Simulation summary

Within LAK on r2SCAN geometries, an O atom (bonded to 1 In, 1 Ga and 1 Zn; 2.66 Å from the defect) at interstitial H (charge -1; as a hydroxyl; nearest metals In at 2.5 Å, In at 2.7 Å, Zn at 2.8 Å, In at 2.8 Å and In at 3.1 Å) in low-density a-InGaZnO4 model with ρ = 5.24 g·cm⁻³ (remark: such values missed their lab check; a learned potential made the glass; metals trap two of the electrons, and in HSE06 such forms are almost never as stable as charge +1; includes a lasting rearrangement of the glass) is found to have a NQCC C_Q for ¹⁷O of 4.12 MHz.